Calculated properties

CaNi2In2 (C2/m), (100) surface by r2SCAN → adsorption energy of whole CO in r2SCAN -0.79 eV